First-principles data

a-Si₂N₂O with NH₂, OH and NH surface densities of 1.7, 3.4 and 3.4 nm⁻², reaction O-H* + Si2H6 → O-SiH2(SiH3)* + H2, lateral cell area: 1.18 nm²
functional: ωB97M-V//r2SCAN+rVV10 with a CCSD(T) cluster correction
remark: not checked against measurements; its edge-sharing tetrahedra may be unusually reactive; one patch of a glass that a learned potential made; the slab has a lower form
reaction energy (from the separated reactants to the adsorbed products): -1.03 eV
reaction energy (from the separated reactants to the separated products): -1.05 eV

reaction Mo(PhEt)* + O* → Mo(cyclo[C(CHCH3)CHCHCHCHCH])* + OH* on Mo(110), PhEt: ethylbenzene
functional: optB88-vdW//rev-vdW-DF2
remark: this method puts whole depositions too far uphill
reaction energy (each species adsorbed separately): 0.71 eV

AlH(CH₃)₂Br* ⟶ Al(CH₃)₂Br* + H* at the Al-terminated (110) facet of γ-phase TiAl
functional: rev-vdW-DF2
remark: this method puts whole depositions too far uphill; a bond is so stretched that an adsorbate may be little more than its pieces
reaction energy (each species adsorbed separately): -0.48 eV

elementary step CHOH* → HCO* + H* at the Co/Si-terminated (100) surface of CoSi
functional: r2SCAN+rVV10//rev-vdW-DF2
remark: not checked against measurements; the slab's lower magnetic state isn't used
reaction energy (each species adsorbed separately): -0.39 eV

fluorinated wurtzite ZnO(10-10), with 11.9 F per nm², ligand transfer F* + NbCl5 → Cl* + NbFCl4, which hands Cl to a top Zn atom (originally bonded to 4 F and 1 O), 1.34 nm² cell
functional: ωB97M-V//r2SCAN+rVV10
remark: not checked against measurements; the surface is metastable, as it has a lower form
reaction energy (from the separated reactants to the separated products): -0.81 eV
reaction energy (from the separated reactants to the adsorbed products, before desorption): -1.98 eV
desorption energy of the gaseous product: 1.17 eV

reaction NbH2(Cp)* → NbH2* + (Cp)* on Si-terminated NbSi2(10-12)
functional: rev-vdW-DF2
remark: this method puts whole depositions too far uphill; the surface itself rearranges
reaction energy (each species adsorbed separately): 1.88 eV

the reaction SiHF3* → SiF3* + H* on Ni/Si-terminated NiSi(010) (axes b < a < c)
functional: optB88-vdW//rev-vdW-DF2
remark: not checked against measurements
reaction energy (each species adsorbed separately): -0.71 eV

elementary step Al(C₂H₅)F₂* → Al(C₂H₅)F* + F* at the Al/Ni-terminated (110) surface of NiAl
functional: rev-vdW-DF2
remark: this method puts whole depositions too far uphill
reaction energy (each species adsorbed separately): 0.71 eV

β-Si3N4(0001) with 6.0 OH and 6.0 NH per nm², reaction N-H* + HfCl4 → N-HfCl3* + HCl, 1.50 nm² cell
functional: r2SCAN+rVV10
remark: not checked against measurements; other bonds change too; the slab has a lower form
reaction energy (from the separated reactants to the adsorbed products): 0.14 eV
reaction energy (from the separated reactants to the separated products): 0.58 eV
desorption energy of the gaseous product: 0.44 eV

amorphous SiO₂ with 4.1 OH/nm², reaction O-H* + Mo(NtBu)2(NMe2)2 → O-Mo(NtBu)2(NMe2)* + HNMe2 (Mo(NtBu)2(NMe2)2 = bis(tert-butylimido)bis(dimethylamido)molybdenum) at a full inhibitor layer of acetic acid (bound by AcOH + OH* → C2H3O2* + H2O; 3.4 per nm²), less one molecule per cell,, lateral cell area: 1.45 nm²
functional: optB88-vdW//r2SCAN+rVV10
remark: not checked against measurements; one patch of a glass that a learned potential made; the slab has a lower form
reaction energy (from the separated reactants to the adsorbed products): -1.84 eV

4H-SiC(0001), with one H on each top Si atom, reaction Si-H* + Hf(NMe2)4 → Si-NMe2* + HfH(NMe2)3 (Hf(NMe2)4 = tetrakis(dimethylamido)hafnium), 0.98 nm² cell
functional: HSE06-D3(BJ)//r2SCAN+rVV10
remark: not checked against measurements; on the hexagonally stacked one of this polytype's two terraces; the gaseous product is hardly bound there
reaction energy (from the separated reactants to the adsorbed products): 0.87 eV

amorphous TiO₂ with 4.1 OH/nm², reaction O-[C5H13O2Si]* + Hf(NMe2)4 → O-Hf(NMe2)3* + [C5H13O2Si]NMe2 (Hf(NMe2)4 = tetrakis(dimethylamido)hafnium) at a full inhibitor layer of trimethoxy(propyl)silane (bound by Si(nPr)(OMe)3 + H* → SiC5H13O2* + CH4O; 2.0 per nm²), lateral cell area: 1.46 nm²
functional: rev-vdW-DF2//r2SCAN+rVV10
remark: not checked against measurements; one patch of a glass that a learned potential made
reaction energy (from the separated reactants to the adsorbed products): -0.82 eV

reaction Ti(N(CH3)2)2Cl* → Ti(N(CH3)2)2* + Cl* on N/Ti-terminated TiN(100)
functional: rev-vdW-DF2
remark: this method puts whole depositions too far uphill
reaction energy (each species adsorbed separately): 0.78 eV

hydrogenated amorphous silicon, with 10% H (modelled as H12Si108), reaction Si-Si + H2O → Si-OH + H-Si of one molecule with one Si-Si bond, at one 2.43 Å bond picked for a low transition state and for a low product, with the attacked Si bonded to 4 Si, and the leaving Si to 4 Si at angles of 62°, 91° and 119° to the bond
functional: PBE0-D3(BJ) on r2SCAN+rVV10 geometries
remark: the same calculation in r2SCAN+rVV10 missed its lab check on reaction energies; a learned potential made the glass; some cells of the glass have a lower form
reaction energy (from the free gas and the empty glass, negative if favourable): -1.86 eV

reaction CO* → C* + O* on Si-terminated hexagonal MoSi2(10-11)
functional: RPBE//rev-vdW-DF2
remark: not checked against measurements
reaction energy (each species adsorbed separately): -0.52 eV

carbon-depositing step CCC* → C2* + C* on the (101̄5) face of ruthenium
functional: rev-vdW-DF2
remark: not checked against measurements
reaction energy (each species adsorbed separately): -0.92 eV

amorphous Al₂O₃ with 7.2 OH/nm², reaction O-H* + Ru(EtCp)2 → O-Ru(EtCp)* + EtCpH (Ru(EtCp)2 = bis(ethylcyclopentadienyl)ruthenium) at a full inhibitor layer of (dimethylamino)trimethylsilane (bound by SiMe3(NMe2) + H* → SiC3H9* + C2H7N; 2.7 per nm²), less one molecule per cell,, lateral cell area: 1.11 nm²
functional: rev-vdW-DF2//r2SCAN+rVV10
remark: not checked against measurements; one patch of a glass that a learned potential made; the slab has a lower form
reaction energy (from the separated reactants to the adsorbed products): 0.76 eV
reaction energy (from the separated reactants to the separated products): 1.91 eV

amorphous HfO₂ with 6.7 OH/nm², reaction [C6H6N]* + Hf(OtBu)4 → OtBu* + [C6H6N]Hf(OtBu)3 (Hf(OtBu)4 = tetrakis(tert-butoxo)hafnium) at a full inhibitor layer of aniline (bound by aniline + OH* → C6H6N* + H2O; 4.2 per nm²), less one molecule per cell,, lateral cell area: 1.19 nm²
functional: r2SCAN+rVV10
remark: not checked against measurements; one patch of a glass that a learned potential made
reaction energy (from the separated reactants to the adsorbed products): 0.58 eV
reaction energy (from the separated reactants to the separated products): 0.18 eV

the reaction SiCl2SiCl3* → SiCl3* + SiCl2* on Si-terminated ZrSi2(021) (axes c < a < b)
functional: optB88-vdW//rev-vdW-DF2
remark: not checked against measurements
reaction energy (each species adsorbed separately): -0.69 eV

surface decomposition of CH₃CH₂CH₂* to CH₃CH₂CH* + H* on the Si termination of TaSi₂(101̄2)
functional: r2SCAN+rVV10//rev-vdW-DF2
remark: not checked against measurements
reaction energy (each species adsorbed separately): 0.18 eV

CHC* dissociation to C2* + H* at the (111) surface of iridium
functional: rev-vdW-DF2
remark: not checked against measurements
reaction energy (each species adsorbed separately): 0.69 eV

c-C5H5(a) + O(a) → c-[CCHCHCHCH](a) + OH(a) on Rh(111)
functional: optB88-vdW//rev-vdW-DF2
remark: not checked against measurements
reaction energy (each species adsorbed separately): 1.00 eV

CH₃F_ad → CH₃_ad + F_ad on RhSi(011) (MnP-type, Si-terminated, axes b < a < c)
functional: rev-vdW-DF2
remark: not checked against measurements
reaction energy (each species adsorbed separately): -2.58 eV

Ge(100)-p(2×2) (bare surface, buckled dimers), reaction BCl3 → BCl2* + Cl*, lateral cell area: 1.28 nm²
functional: r2SCAN+rVV10
remark: not checked against measurements
reaction energy (from the separated reactants to the adsorbed products): -1.31 eV